Compound & Space group & Case & Method & Remark & Result \\
\hline
bare Ta(110) substrate & - & ordered monolayer of the phosphonic acid C7H9O3P (R-PO(OH)2 → RPO3H* + ½ H2, R = benzyl) & BEEF-vdW on rev-vdW-DF2 geometries & not checked against measurements; a small difference, which magnifies errors & reaction energy per added molecule (on going from 3.72 to 4.35 per nm², negative if favourable) -2.0 eV; reaction energy per added molecule (on going from 4.35 to 5.21 per nm², negative if favourable) 2.0 eV \\
A-La$_{2}$O$_{3}$ & - & F–vacancy complex (F$_{\mathrm{O}}$–V$_{\mathrm{O}}$), charge -3, spin 1, on the O site with 6 La at a mean 2.73 Å and the O site with 4 La at a mean 2.39 Å, about C1 symmetry, nucleus: F with 6 La at 2.64 to 2.95 Å and 1 O at 2.98 Å, part of the defect, 2.91 Å from the atom with the most spin & r²SCAN on HSE06 geometries & the ground state is unsure & net spin on the atom (in its Voronoi cell) 0.067 electrons \\
gaseous ZnEt2(NMe3) & - & name: diethyl(trimethylamine)zinc & binary-encounter-Bethe (BEB) theory on G0W0 levels//ωB97X-D3(BJ) & not checked against measurements & electron energy at the peak of the ionization cross section 76 eV \\
Si on C's site near the interface of nitrided SiO2 on the polar faces of 4H-SiC & - & 3.1 Å into the 4H-SiC from interface 2, the C face, (000-1), of 4H-SiC against nitrided SiO2, at a site bonded to 4 Si & r²SCAN & one site in one model; the same calculation in HSE06 missed its lab check & effective correlation energy U (charge -1) -0.15 eV \\
bilayer ZnI$_{2}$ with CdI$_{2}$-type layers stacked antiparallel in AbC AcB order & - & site order: bottom to top, uppercase = anion & rev-vdW-DF2 with spin-orbit coupling & not checked against measurements & valence band maximum relative to the vacuum above (at Γ) -5.862 eV; share of the valence band maximum on layer 1 from the bottom 59 %; share of the valence band maximum on layer 2 from the bottom 41 %; conduction band minimum relative to the vacuum above (at M) -4.345 eV; share of the conduction band minimum on layer 1 from the bottom 38 %; share of the conduction band minimum on layer 2 from the bottom 62 % \\
SiC & P6$_{3}$mc, #186 & substitutional Cr on the Si site at the Si-core 90° Shockley partial in the basal plane, 4H polytype, Burgers vector 1/3⟨1-100⟩, line along ⟨11-20⟩, glide plane (0001), core structure: glide set, with the single-period reconstruction, one defect per 12.3 Å of line & r²SCAN & - & distance from Cr to its nearest atom (in the bulk, charge 0) 1.95 Å; Löwdin charge of Cr (in the bulk, charge 0) 1.12 e; Hirshfeld moment of Cr (in the bulk, charge 0) 1.94 μB; relaxation volume (in the bulk, charge 0) 3.0 Å³ \\
reaction HfH(cyclo[CCHCHCHCH])(NH)Cl* → HfH(cyclo[CCHCHCHCH])(NH)* + Cl* on Hf/N-terminated HfN(100) & - & - & harmonic transition-state theory on rev-vdW-DF2 & this method missed its lab check on barriers & log10 of the forward rate constant in s⁻¹ (200 °C) 8.2; log10 of the forward rate constant in s⁻¹ (300 °C) 8.9; log10 of the forward rate constant in s⁻¹ (400 °C) 9.4; log10 of the backward rate constant in s⁻¹ (300 °C, per site at unit coverages) 8.7 \\
CH$_{2}$C(N)NC* → CH$_{2}$CN* + CN* on Al/Ru-terminated RuAl(110) & - & - & RPBE//rev-vdW-DF2 & - & activation barrier from the adsorbed reactant 0.87 eV \\
Sn-for-Si substitution at the (113) twin interface in TiSi$_{2}$ with the C54 structure & - & ground-state site, one solute per 0.72 nm², lattice constants a < b < c & r²SCAN & - & shortest Sn-Si distance from the solute 2.80 Å; shortest Sn-Ti distance from the solute 2.81 Å; Bader charge of the Sn solute -0.10 e; Voronoi volume of the Sn solute 17.3 Å³ \\
monoclinic ZrO$_{2}$ & - & As replacing O (As$_{\mathrm{O}}$), O site, CN = 4 (Zr), d$_{avg}$ = 2.21 Å, M = 0 μB (q = +5), 1 μB (q = +4), metastable at q = +5 & r²SCAN + one-dimensional multiphonon theory with HSE06 coupling & it has rearranged away from the named sites; one charge is never the lowest (negative U); an unsure charge correction; the carrier changes its orbital on the way; the host also self-traps holes; the repulsion is overstated; such values missed their lab check badly, and real capture can be far faster & direct multiphonon capture cross-section at 300 K (hole capture at charge +4) 1.8e-23 cm² \\
Si–N bond cleavage by H$_{3}$PO$_{4}$ together with H$_{3}$O⁺ in the silicon nitride cluster model Si(NHSiH$_{3}$)$_{2}$(OH)-NHSiH$_{3}$ in aqueous solution & - & microsolvated by 3 additional H2O, c(preassociated etchant) = 1 mol/L, associative path & ωB97M-V/SMD//B3LYP-D4 & this method missed its lab check; ωB97M-V's Si-N barriers are far below those from measured etch rates & gas-phase electronic part of the Gibbs energy barrier at 25 °C -19.1 kJ/mol; continuum solvation part of the Gibbs energy barrier at 25 °C -21.9 kJ/mol; zero-point part of the Gibbs energy barrier at 25 °C 23.2 kJ/mol; thermal enthalpy part of the Gibbs energy barrier at 25 °C -2.1 kJ/mol \\
initially bare InP(110), after adsorbing 10.9 I per nm² & - & removal of one surface atom as PI3(g), 1.47 nm² cell & rev-vdW-DF2//r²SCAN+rVV10 & not checked against measurements; a rebuilt layer, which a real surface needn't reach; an upper bound & removal energy (at the easiest site found, with any ligands taken from the surface) 1.28 eV \\